## reaction I2* → 2 I* on Ru/Si-terminated CsCl-type RuSi(110)
rev-vdW-DF2 results
remark: this method missed its lab check; no saddle, as the path falls straight to the products; a reactant or product has no intact minimum
apparent activation energy along the proposed path, relative to the reactant in the gas phase: -2.09 eV

## gas-phase reaction InMe2(dmae) → InMe2 + dmae, dmae: 2-dimethylaminoethoxo
ωB97M-V//PBE0-D3(BJ) results
remark: not checked against measurements
BDE at 298 K: 397.8 kJ/mol
ΔG (298 K, 1 bar): 336 kJ/mol
ΔG (500 K, 1 bar): 292 kJ/mol
ΔG (700 K, 1 bar): 250 kJ/mol

## pristine Mo(110), surface Mo atom (bonded to 10 Mo, and to C of the adsorbate; level with the adsorbate-free surface's top heavy atom; one of 2 alike) beside reacted GaEt3 (split into C4H10Ga (on Mo) and C2H5 (on Mo)), coverage 0.89 per nm²
r2SCAN on r2SCAN+rVV10 geometries results
remark: other products may be lower
ground-state Bader charge of Mo: 0.10 e
final-state partial charge on Mo from Bader analysis, including the charge of the core hole: -0.33 e

## Mo2Ni6P3 (Pmmn), r2SCAN structure, axes a < c < b
LAK + Boltzmann transport with a constant mean free path results
remark: not checked against measurements
transverse Lorentz-force magnetoresistance Δρ/ρ (mean over three axes, B × MFP = 100 T nm): 2.7 %
transverse Lorentz-force magnetoresistance Δρ/ρ (mean over three axes, B × MFP = 1000 T nm): 59 %
longitudinal orbital magnetoresistance Δρ/ρ at Bℓ = 100 T nm, averaged over three axes: 1.2 %
longitudinal orbital magnetoresistance Δρ/ρ at Bℓ = 1000 T nm, averaged over three axes: 21 %

## an isolated pair of neutral Ne and Sr atoms, lowest electronic state found
scalar-relativistic r2SCAN results
energy of the HOMO with the atoms 0.5 Å apart: -4.12 eV
energy of the HOMO with the atoms 0.6 Å apart: -2.70 eV
energy of the HOMO with the atoms 0.7 Å apart: -2.63 eV
energy of the HOMO with the atoms 0.8 Å apart: -2.57 eV
energy of the HOMO with the atoms 0.9 Å apart: -3.33 eV
energy of the HOMO with the atoms 1 Å apart: -3.35 eV

## cubic LuAl2 (Fd-3m)
RPBE + defect scattering theory results
remark: not checked against measurements
residual resistivity per at.% excess Al in the dilute limit, with Al_Lu antisite defects: 20.1 μΩ·cm

## OH-terminated amorphous Al2O3 (7.2 OH nm⁻²), reaction Mo(C6H6)2 → Mo(C6H6)* + C6H6 at a full inhibitor layer of aniline (bound by aniline + OH* → C6H6N* + H2O; 4.5 per nm²), less one molecule per cell,, 1.11 nm² cell
optB88-vdW//r2SCAN+rVV10 results
remark: not checked against measurements; a structure isn't fully relaxed; from a constrained structure, not a true saddle; one patch of a glass that a learned potential made; the constraint may raise the top; the slab has a lower form
ΔETS (vs. separated reactants): 4.16 eV
change in transition-state energy on inhibition, inhibited minus uninhibited, most favourable site on each surface: 3.54 eV

## gaseous SiH(py), name: hydrido(pyridine)silicon
ωB97M-V//ωB97X-D3(BJ) results
remark: not checked against measurements; spin-contaminated
electron affinity (adiabatic): 0.73 eV

## perovskite KNbO3, (001) film at +3% biaxial strain, space group Amm2, pseudocubic axes a ≤ b
DFT (LDA) results
remark: not checked against measurements; the cell is polar, so this may be a frozen ferroelectric's response
polarization P from ionic displacements and formal charges: 33.0 μC cm⁻²

## pristine Ru(0001), C atom (in C10H9Ru; bonded to 2 C and Ru, and to 3 Ru of the surface) of the adsorbed product of the step RuCp2 → C10H9Ru* + H* (RuCp2 dissociates at a C-H bond of a ring), coverage 0.99 per nm²
r2SCAN ΔSCF on r2SCAN+rVV10 geometries results
remark: not checked against measurements; the product may have lower forms
EB(C 1s) + Φ(adsorbate-free surface) − EB(C 1s, C bonded to H, 2 C and Ru in RuCp2 gas): -0.45 eV
initial-state part of the C 1s shift (relative to C bonded to H, 2 C and Ru in gaseous RuCp2, after adding the adsorbate-free surface's work function): 2.30 eV
final-state (screening) part of the C 1s shift (relative to C bonded to H, 2 C and Ru in gaseous RuCp2, after adding the adsorbate-free surface's work function): -2.75 eV

## gaseous Cu(O2CH)2, name: bis(formato)copper
ωB97M-V//ωB97X-D3(BJ) results
remark: not checked against measurements; the double hybrid and the other functionals disagree
vertical electron affinity (VEA): 1.44 eV
adiabatic EA (anion rearranges during geometry optimization): 2.86 eV
VDE of the rearranged anion: 4.28 eV

## amorphous Ta2O5 with 4.7 OH per nm², reaction Ru(tmm)(CO)3 → Ru(tmm)(CO)2* + CO (Ru(tmm)(CO)3 = tricarbonyl(trimethylenemethane)ruthenium) at a full inhibitor layer of butanethiol (bound by BuSH + OH* → C4H9S* + H2O; 3.1 per nm²), 1.27 nm² cell, gas at 10 Pa
transition-state theory on HSE06-D3(BJ)//r2SCAN+rVV10 results
remark: not checked against measurements; from a constrained structure, not a true saddle; one patch of a glass that a learned potential made; the slab has a lower form; with estimated vibrations
common logarithm of the net per-site reaction rate in s⁻¹ at 150 °C, competition from other reactions ignored: -15.7
common logarithm of the net per-site reaction rate in s⁻¹ at 250 °C, competition from other reactions ignored: -12.8
common logarithm of the net per-site reaction rate in s⁻¹ at 350 °C, competition from other reactions ignored: -10.9